{"compound": "rutile germania", "system": "As-N pair (As_Ge–N_O), charge 0, Cs symmetry, local vibrational mode: the only one", "method": "DFT-r2SCAN", "proportion of the vibrational mode's kinetic energy localised on the nitrogen of the defect": 0.83, "fraction of the mode's kinetic energy on a nearby O atom": 0.09, "tilt of the defect N atom's oscillation direction away from the c-axis [deg]": 85}
{"compound": "baddeleyite (zirconium dioxide)", "system": "Si-Y pair (Si_Zr–Y_Zr), charge -1, C1 symmetry, local vibrational mode: the highest of 3", "method": "DFT-r2SCAN", "proportion of the vibrational mode's kinetic energy localised on the silicon of the defect": 0.39, "KE(O)/KE(mode) for O at 1.64 Å from defect Si (higher ratio of 2 such atoms)": 0.35, "fraction of the mode's kinetic energy on an O atom 1.64 Å from the defect's Si (smaller fraction of 2 such atoms)": 0.15, "fraction of the mode's kinetic energy on one O atom 1.66 Å from the defect Si atom": 0.04}
{"compound": "zincblende zinc telluride", "system": "Al-vacancy pair (Al_Zn–Vac_Zn), charge -1, Cs symmetry, local vibrational mode: the 3rd highest of 3", "method": "DFT-r2SCAN", "proportion of the vibrational mode's kinetic energy localised on the aluminum of the defect": 0.88, "higher of the kinetic energy distribution (KED) fractions for the 2 tellurium atoms 2.67 Å from the defect's aluminum": 0.05, "fraction of the mode's kinetic energy on a Te atom 2.67 Å from the defect's Al atom (smaller fraction of 2 such atoms)": 0.04, "angular deviation from ⟨110⟩ of the motion of the aluminum atom in the defect [deg]": 1}
{"compound": "wurtzite gallium(III) nitride", "system": "Be-F pair (Be_Ga–F_N), charge +1, Cs symmetry, local vibrational mode: the 3rd highest of 5, in a phonon gap", "method": "DFT-r2SCAN", "KE(N)/KE(mode) for N at 1.70 Å from defect Be (higher ratio of 2 such atoms)": 0.28, "proportion of the vibrational mode's kinetic energy localised on the beryllium of the defect": 0.24, "fraction of the mode's kinetic energy on an N atom 1.70 Å from the defect's Be (smaller fraction of 2 such atoms)": 0.23, "fraction of the mode's kinetic energy on one N atom 1.71 Å from the defect Be atom": 0.04, "tilt of the defect Be atom's oscillation direction away from the c-axis [deg]": 86}
{"compound": "wurtzite zinc(II) oxide", "system": "Mg-Li pair (Mg_Zn–Li_i), charge +1, Cs symmetry, local vibrational mode: the 2nd highest of 5", "method": "DFT-r2SCAN", "remark": "may lie within the host's longitudinal optical band", "proportion of the vibrational mode's kinetic energy localised on the lithium of the defect": 0.27, "fractional contribution to the mode's kinetic energy from the largest contributor of 3 oxygen atoms 1.92 Å from the defect's lithium": 0.05, "kinetic energy distribution (KED) fraction for the 2nd most contributing of 3 O atoms located 1.92 Å from the defect Li": 0.04, "mode kinetic energy fraction on O at 1.92 Å from the defect Li atom (3rd highest value among 3 such neighbors)": 0.03, "tilt of the defect Li atom's oscillation direction away from the c-axis [deg]": 87}
{"compound": "α-quartz silicon dioxide", "system": "Al-Zr pair (Al_Si–Zr_Si), charge 0, C1 symmetry, local vibrational mode: the only one, mostly of atoms other than the defect's Al, in a phonon gap", "method": "DFT-r2SCAN", "fraction of the mode's kinetic energy on one O atom 1.75 Å from the defect Al atom": 0.62, "fraction of the mode's kinetic energy on a nearby Si atom": 0.20, "proportion of the vibrational mode's kinetic energy localised on the aluminum of the defect": 0.06}
{"compound": "α-Al2O3", "space_group": "R-3c", "system": "Y on Al's site next to interstitial O, charge 0, C1 symmetry, local vibrational mode: the 2nd highest of 2, mainly a stretch of Al-O", "method": "DFT-r2SCAN", "remark": "may lie within the host's longitudinal optical band", "fraction of the mode's kinetic energy on one Al atom 1.72 Å from the defect O atom": 0.24, "proportion of the vibrational mode's kinetic energy localised on the oxygen of the defect": 0.16, "fraction of the mode's kinetic energy on a nearby O atom": 0.12, "fractional contribution to the kinetic energy of the mode from one oxygen atom located 1.42 Å from the defect oxygen": 0.05}
{"compound": "zincblende indium(III) phosphide", "space_group": "F-43m, #216", "system": "Be-vacancy pair (Be_In–Vac_P), charge +2, C3v symmetry, local vibrational mode: the 4th highest of 4 found about its light atoms, 2-fold degenerate, in a phonon gap", "method": "DFT-r2SCAN", "remark": "the defect has a further local mode, which wasn't calculated; further local modes may be missing", "fraction of the mode's kinetic energy on a P atom 2.16 Å from the defect's Be atom (largest fraction among 3 such atoms)": 0.21, "fraction of the mode's kinetic energy on a P atom 2.16 Å from the defect's Be atom (2nd largest fraction among 3 such atoms)": 0.21, "fraction of the mode's kinetic energy on a P atom 2.16 Å from the defect's Be atom (3rd largest fraction among 3 such atoms)": 0.20, "proportion of the vibrational mode's kinetic energy localised on the beryllium of the defect": 0.10}
{"compound": "zircon-type ZrSiO4", "system": "Al-H pair (Al_Si–H_i), charge 0, C1 symmetry, local vibrational mode: the highest of 4, mainly a stretch of O-H", "method": "DFT-r2SCAN", "proportion of the vibrational mode's kinetic energy localised on the hydrogen of the defect": 0.94, "fraction of the mode's kinetic energy on one O atom 0.98 Å from the defect H atom": 0.06, "tilt of the defect H atom's oscillation direction away from the c-axis [deg]": 86}
{"compound": "cubic cadmium telluride", "system": "P-P pair (P_Te–P_Te), charge +1, C2v symmetry, local vibrational mode: the highest of 5, shared by the defect's P and P", "method": "DFT-r2SCAN", "proportion of the vibrational mode's kinetic energy carried by one atom of the defect's phosphorus pair": 0.50, "fraction of the mode's kinetic energy on the other of the two defect P atoms": 0.50, "angular deviation from ⟨110⟩ of the motion of the other atom of the defect's phosphorus pair [deg]": 6}
{"compound": "α-germanium", "system": "N-N pair (N_Ge–N_Ge), at the measured lattice, charge 0, D3d symmetry, local vibrational mode: the 2nd highest of 3, shared by the defect's N and N, 2-fold degenerate", "method": "DFT-r2SCAN", "remark": "the cell may be too small", "fraction of the mode's kinetic energy on the other of the two defect N atoms": 0.53, "proportion of the vibrational mode's kinetic energy carried by one atom of the defect's nitrogen pair": 0.39}
{"compound": "zincblende gallium(III) phosphide", "space_group": "F-43m, #216", "system": "P antisite on the Ga site (P_Ga), charge +1, Td symmetry, local vibrational mode: the highest of 2, mostly of atoms other than the defect's P, in a phonon gap", "method": "DFT-r2SCAN", "remark": "the cell may be too small", "proportion of the vibrational mode's kinetic energy localised on the phosphorus neighbour with the greater share among the 2 at 2.34 Å from the defect's phosphorus": 0.22, "proportion of the vibrational mode's kinetic energy localised on the phosphorus neighbour with the greater share among the 2 at 2.33 Å from the defect's phosphorus": 0.21, "fraction of the mode's kinetic energy on a P atom 2.33 Å from the defect P (smaller fraction of 2 such atoms)": 0.21, "fraction of the mode's kinetic energy on a P atom 2.34 Å from the defect P (smaller fraction of 2 such atoms)": 0.19}
{"compound": "InGaZnO4", "space_group": "P2/m", "system": "Al on Ga's site next to interstitial O, Ga and Zn ordered in rows, charge -2, C1 symmetry, local vibrational mode: the highest of 3 found about its light atoms", "method": "DFT-r2SCAN", "remark": "the structure may be metastable in r2SCAN", "fraction of the mode's kinetic energy on one O atom 1.75 Å from the defect Al atom": 0.62, "proportion of the vibrational mode's kinetic energy localised on the aluminum of the defect": 0.21, "proportion of the vibrational mode's kinetic energy localised on the oxygen of the defect": 0.05, "fraction of the mode's kinetic energy on one O atom 1.85 Å from the defect Al atom": 0.05}
{"compound": "HfZrO4", "space_group": "Pc", "system": "F on O's site next to Si on Hf's site, polar orthorhombic phase, Hf and Zr in alternate (001) planes, charge +1, at a 3-fold site of O, C1 symmetry, local vibrational mode: the 2nd highest of 3, mainly a stretch of O-Si", "method": "DFT-r2SCAN", "fraction of the mode's kinetic energy on one O atom 1.63 Å from the defect Si atom": 0.47, "proportion of the vibrational mode's kinetic energy localised on the silicon of the defect": 0.38, "fraction of the mode's kinetic energy on one O atom 1.64 Å from the defect Si atom": 0.11}
{"compound": "cubic diamond (carbon)", "system": "B-Mg pair (B_C–Mg_C), charge -1, C3v symmetry, local vibrational mode: the only one, 2-fold degenerate", "method": "DFT-r2SCAN", "proportion of the vibrational mode's kinetic energy localised on the boron of the defect": 0.33, "fraction of the mode's kinetic energy on a C atom 1.51 Å from the defect's B atom (largest fraction among 3 such atoms)": 0.17, "fraction of the mode's kinetic energy on a C atom 1.51 Å from the defect's B atom (2nd largest fraction among 3 such atoms)": 0.15, "fraction of the mode's kinetic energy on a C atom 1.51 Å from the defect's B atom (3rd largest fraction among 3 such atoms)": 0.15}
{"compound": "hexagonal lanthana", "system": "F-Si pair (F_O–Si_La), charge +2, at a 6-fold site of O, Cs symmetry, local vibrational mode: the 2nd highest of 4", "method": "DFT-r2SCAN", "proportion of the vibrational mode's kinetic energy localised on the silicon of the defect": 0.47, "fractional contribution to the mode's kinetic energy from the largest contributor of 3 oxygen atoms 1.65 Å from the defect's silicon": 0.33, "kinetic energy distribution (KED) fraction for the 2nd most contributing of 3 O atoms located 1.65 Å from the defect Si": 0.15, "mode kinetic energy fraction on O at 1.65 Å from the defect Si atom (3rd highest value among 3 such neighbors)": 0.03, "tilt of the defect Si atom's oscillation direction away from the c-axis [deg]": 89}
{"compound": "zincblende zinc(II) selenide", "system": "Cl-H pair (Cl_Se–H_i), charge 0, C2v symmetry, local vibrational mode: the 4th highest of 4", "method": "DFT-r2SCAN", "remark": "may lie within the host's longitudinal optical band", "proportion of the vibrational mode's kinetic energy localised on the chlorine of the defect": 0.49, "higher of the kinetic energy distribution (KED) fractions for the 2 zinc atoms 2.37 Å from the defect's chlorine": 0.06, "fraction of the mode's kinetic energy on a Zn atom 2.37 Å from the defect's Cl atom (smaller fraction of 2 such atoms)": 0.05, "higher of the kinetic energy distribution (KED) fractions for the 2 zinc atoms 1.69 Å from the defect's hydrogen": 0.02, "fraction of the mode's kinetic energy on a Zn atom 1.69 Å from the defect's H atom (smaller fraction of 2 such atoms)": 0.02, "angular deviation from ⟨110⟩ of the motion of the chlorine atom in the defect [deg]": 0}
{"compound": "cubic gallium(III) arsenide", "system": "N-O pair (N_As–O_As), charge +1, Cs symmetry, local vibrational mode: the 5th highest of 6", "method": "DFT-r2SCAN", "proportion of the vibrational mode's kinetic energy localised on the oxygen of the defect": 0.90, "higher of the kinetic energy distribution (KED) fractions for the 2 gallium atoms 2.02 Å from the defect's oxygen": 0.03, "fraction of the mode's kinetic energy on a Ga atom 2.02 Å from the defect's O atom (smaller fraction of 2 such atoms)": 0.02, "angular deviation from ⟨110⟩ of the motion of the oxygen atom in the defect [deg]": 8}
{"compound": "4H-silicon carbide", "system": "Be-F pair (Be_Si–F_i), 4H polytype, charge -1, C1 symmetry, local vibrational mode: the highest of 5, mainly a stretch of C-F", "method": "DFT-r2SCAN", "remark": "may lie within the host's longitudinal optical band", "proportion of the vibrational mode's kinetic energy localised on the fluorine of the defect": 0.40, "fractional contribution to the mode kinetic energy from a C neighbour 1.45 Å away from the F of the defect": 0.28, "fractional contribution to the mode kinetic energy from a C neighbour 1.87 Å away from the Be of the defect": 0.12, "proportion of the vibrational mode's kinetic energy localised on the beryllium of the defect": 0.04, "fractional contribution to the mode kinetic energy from a C neighbour 1.84 Å away from the Be of the defect": 0.02, "tilt of the defect F atom's oscillation direction away from the c-axis [deg]": 5}
{"compound": "C-type yttria", "system": "Al-O pair (Al_Y–O_i), charge -2, C1 symmetry, local vibrational mode: the 4th highest of 5", "method": "DFT-r2SCAN", "remark": "may lie within the host's longitudinal optical band", "fraction of the mode's kinetic energy on one O atom 1.83 Å from the defect Al atom": 0.37, "fraction of the mode's kinetic energy on one O atom 1.80 Å from the defect Al atom": 0.15, "proportion of the vibrational mode's kinetic energy localised on the aluminum of the defect": 0.09, "E_kin(atom)/E_kin(mode) for O at 2.55 Å from the defect O (larger ratio of 2 such atoms)": 0.07, "mode localization by kinetic energy fraction on the more weakly participating of 2 O neighbors 2.55 Å from the defect's O": 0.06, "fraction of the mode's kinetic energy on one O atom 1.79 Å from the defect Al atom": 0.03}
{"compound": "bixbyite In2O3", "space_group": "Ia-3", "system": "Si on In's site next to a vacancy of In, charge -2, C1 symmetry, local vibrational mode: the 4th highest of 4", "method": "DFT-r2SCAN", "fractional contribution to the mode's kinetic energy from the largest contributor of 3 oxygen atoms 1.68 Å from the defect's silicon": 0.31, "kinetic energy distribution (KED) fraction for the 2nd most contributing of 3 O atoms located 1.68 Å from the defect Si": 0.30, "proportion of the vibrational mode's kinetic energy localised on the silicon of the defect": 0.23, "mode kinetic energy fraction on O at 1.68 Å from the defect Si atom (3rd highest value among 3 such neighbors)": 0.06, "angular deviation from ⟨110⟩ of the motion of the silicon atom in the defect [deg]": 20}
{"compound": "2H-tungsten diselenide", "system": "P-Ta pair (P_Se–Ta_W), 2H polytype, at the measured lattice, charge 0, Cs symmetry, local vibrational mode: the 2nd highest of 3", "method": "DFT-r2SCAN", "proportion of the vibrational mode's kinetic energy localised on the phosphorus of the defect": 0.88, "fractional contribution to the mode kinetic energy from a W neighbour 2.38 Å away from the P of the defect": 0.07, "fractional contribution to the mode kinetic energy from a W neighbour 2.37 Å away from the P of the defect": 0.03, "tilt of the defect P atom's oscillation direction away from the c-axis [deg]": 87}
{"compound": "MgO", "space_group": "Fm-3m", "system": "B on Mg's site next to F on O's site, charge 0, Cs symmetry, local vibrational mode: the 2nd highest of 2, an asymmetric O-B-O stretch", "method": "DFT-r2SCAN", "proportion of the vibrational mode's kinetic energy localised on the boron of the defect": 0.51, "KE(O)/KE(mode) for O at 1.47 Å from defect B (higher ratio of 2 such atoms)": 0.16, "fraction of the mode's kinetic energy on an O atom 1.47 Å from the defect's B (smaller fraction of 2 such atoms)": 0.15, "fractional contribution to the mode kinetic energy from a Mg neighbour 2.30 Å away from the B of the defect": 0.02, "angular deviation from ⟨110⟩ of the motion of the boron atom in the defect [deg]": 2}
{"compound": "orthorhombic hafnia", "space_group": "Pca2_1, #29", "system": "C-Si pair (C_O–Si_Hf), charge +4, at a 4-fold site of O, C1 symmetry, local vibrational mode: the 5th highest of 5", "method": "DFT-r2SCAN", "remark": "may lie within the host's longitudinal optical band", "fraction of the mode's kinetic energy on one O atom 1.68 Å from the defect Si atom": 0.31, "KE(O)/KE(mode) for O at 1.28 Å from defect C (higher ratio of 2 such atoms)": 0.14, "fraction of the mode's kinetic energy on an O atom 1.28 Å from the defect's C (smaller fraction of 2 such atoms)": 0.12, "proportion of the vibrational mode's kinetic energy localised on the carbon of the defect": 0.11, "fraction of the mode's kinetic energy on one O atom 1.75 Å from the defect Si atom": 0.10, "fraction of the mode's kinetic energy on one O atom 1.66 Å from the defect Si atom": 0.08}
{"compound": "zincblende Si0.5Ge0.5", "space_group": "F-43m, #216", "system": "vacancy-O pair (Vac_Ge–O_i), an ordered alloy, charge 0, C2v symmetry, local vibrational mode: the 4th highest of 5, mostly of atoms other than the defect's O", "method": "DFT-r2SCAN", "higher of the kinetic energy distribution (KED) fractions for the 2 silicon atoms 1.69 Å from the defect's oxygen": 0.39, "fraction of the mode's kinetic energy on a Si atom 1.69 Å from the defect's O atom (smaller fraction of 2 such atoms)": 0.25, "mode kinetic energy fraction on the top contributor of 4 nearby Ge atoms": 0.04, "fraction of the mode's kinetic energy on a nearby Ge atom (2nd largest contribution among 4 such atoms)": 0.04, "fraction of the mode's kinetic energy on a nearby Ge atom (3rd largest contribution among 4 such atoms)": 0.03, "mode kinetic energy fraction on the 4th-largest contributor of 4 nearby Ge atoms": 0.03}
{"compound": "tungstenite (tungsten disulphide)", "space_group": "P6_3/mmc, #194", "system": "Mo-H pair (Mo_W–H_i), 2H polytype, at the measured lattice, charge +1, Cs symmetry, local vibrational mode: the highest of 5", "method": "DFT-r2SCAN", "proportion of the vibrational mode's kinetic energy localised on the hydrogen of the defect": 1, "tilt of the defect H atom's oscillation direction away from the c-axis [deg]": 90}
{"compound": "2H-aluminum nitride", "system": "C-Ca pair (C_N–Ca_Al), charge +4, C1 symmetry, local vibrational mode: the only one, mainly a stretch of N-C", "method": "DFT-r2SCAN", "proportion of the vibrational mode's kinetic energy localised on the carbon of the defect": 0.58, "fraction of the mode's kinetic energy on one N atom 1.17 Å from the defect C atom": 0.42, "tilt of the defect C atom's oscillation direction away from the c-axis [deg]": 66}
{"compound": "beta-gallium(III) oxide", "system": "Li-H pair (Li_Ga–H_i), charge 0, at a 4-fold site of Ga, C1 symmetry, local vibrational mode: the highest of 2, mainly a stretch of O-H", "method": "DFT-r2SCAN", "proportion of the vibrational mode's kinetic energy localised on the hydrogen of the defect": 0.94, "fraction of the mode's kinetic energy on one O atom 0.97 Å from the defect H atom": 0.06}
{"compound": "2H-molybdenum disulphide", "system": "N-vacancy pair (N_S–Vac_S), 2H polytype, at the measured lattice, charge -1, C3v symmetry, local vibrational mode: the highest of 2, 2-fold degenerate", "method": "DFT-r2SCAN", "proportion of the vibrational mode's kinetic energy localised on the nitrogen of the defect": 0.93, "fraction of the mode's kinetic energy on a Mo atom 1.94 Å from the defect's N atom (largest fraction among 3 such atoms)": 0.02, "fraction of the mode's kinetic energy on a Mo atom 1.94 Å from the defect's N atom (2nd largest fraction among 3 such atoms)": 0.02, "fraction of the mode's kinetic energy on a Mo atom 1.94 Å from the defect's N atom (3rd largest fraction among 3 such atoms)": 0.02}